First-principles data

B3LYP-D4/C-PCM with 12 explicit outer waters predicts that the aqueous species Cu(CH<sub>2</sub>N<sub>5</sub>)(H<sub>2</sub>O)<sub>5</sub>⁺ (octahedral, doublet, ligand bound by 1 ring N; ligand, in any protonation state: 5-aminotetrazolate) (remark: a structure keeps a stray imaginary mode) has an average Cu–N(ring) bond length of 1.991 Å, an average copper–water bond length of 2.208 Å, a total number of HBs donated to the outer solvating waters of 9 and a number of hydrogen bonds accepted from outer-sphere water molecules of 5.